crystal, symmetry, functional, result
Sc2Zn, Pnma, r2SCAN, average QTAIM atomic volume of Sc 14.0 Å^3; average QTAIM atomic volume of Zn 33.3 Å^3
RbK2LiH4, Cmcm, r2SCAN, average QTAIM atomic volume of Rb 32.1 Å^3; average QTAIM atomic volume of K 23.1 Å^3; average QTAIM atomic volume of Li 4.3 Å^3; average QTAIM atomic volume of H 20.6 Å^3
Ag4FeF8, C2/m, r2SCAN+U, average QTAIM atomic volume of Ag 19.0 Å^3; average QTAIM atomic volume of Fe 7.1 Å^3; average QTAIM atomic volume of F 14.5 Å^3
Ag2AlGeTe4, Pmn2_1, r2SCAN+rVV10, average QTAIM atomic volume of Ag 25.1 Å^3; average QTAIM atomic volume of Al 8.7 Å^3; average QTAIM atomic volume of Ge 23.4 Å^3; average QTAIM atomic volume of Te 41.5 Å^3